Simulation summary

We ran MACE-MPA-0 (machine-learned potential) on Al substituting for Hg (next to 2 Se and 2 Te) in MgHg3Se2Te2 (Pmm2) (1 in 12) and found that its substitution energy is -0.74 eV.
We ran r2SCAN+D3(BJ) on the point defect Br_O (site 2 of 6) in Sc3ZrO6 (P21/m) (site fraction 1/24) and found that its substitution energy is 6.91 eV.
We ran r2SCAN+SOC on Ge substituting for As in Cu9SbAs2S12 (I-42m) (1 in 4) (remark: doubtful: it includes the strain energy of another functional's geometry) and found that its substitution energy is -1.24 eV.
We ran PET-OMat-S (machine-learned potential) on Mn substituting for Cd in chalcopyrite CdSnAs2 (I-42d) (1 in 8) and found that its substitution energy is 0.52 eV.
When Ga substituting for Zn in AgZn4In (F-43m) (1 in 16) is calculated with r2SCAN+D3(BJ) (remark: doubtful), the substitution energy is 0.37 eV.
We ran r2SCAN+rVV10 on the point defect Ni_Zn in ZnIn7 (Fm-3m) (site fraction 1/4) (remark: doubtful) and found that its substitution energy is 0.50 eV.
When the point defect Mg_Te in h-GaTe (site fraction 1/16) is calculated with HSE06+D3(BJ) (remark: doubtful: it includes the strain energy of another functional's geometry), the substitution energy is 2.47 eV.
When the point defect Zn_In in AgInTe2 (Pna21) (site fraction 1/8) is calculated with PET-OMat-S (machine-learned potential), the substitution energy is 0.19 eV.
We ran optB88-vdW on the point defect Se_S in Y5SnS4 (I4/m) (site fraction 1/12) (remark: doubtful: it includes the strain energy of another functional's geometry) and found that its substitution energy is 0.70 eV.
When the point defect Cd_Au in CaPdAu (C2/m) (site fraction 1/12) is calculated with SOGGA (remark: doubtful: it includes the strain energy of another functional's geometry), the substitution energy is 0.44 eV.
We ran GGA-PBEsol on the point defect Zn_Al (site 1 of 2) in MnAl3 (I4/mmm) (site fraction 1/27) and found that its substitution energy is -0.10 eV.
We ran SevenNet-0 (machine-learned potential) on the point defect Sc_Ca in CaMg2La (Fm-3m) (site fraction 1/8) and found that its substitution energy is 0.25 eV.
We ran PET-MAD-S 1.6 (machine-learned potential) on the point defect As_Se (site 2 of 3) in MgSn4Se5 (C2/m) (site fraction 1/15) and found that its substitution energy is 0.84 eV.
We ran r²SCAN on the point defect Hf_Cr in hexagonal CrSi2 (site fraction 1/9) and found that its substitution energy is 0.97 eV.
We ran MACE-MPA-0 (machine-learned potential) on the point defect Sc_In (site 1 of 2) in InSb-IV (Cmcm) (site fraction 1/12) and found that its substitution energy is -1.22 eV.
When the point defect Zn_Cu (next to 3 In and 6 Y) in YCuIn (P31m) (site fraction 1/9) is calculated with r2SCAN+rVV10, the substitution energy is -0.15 eV.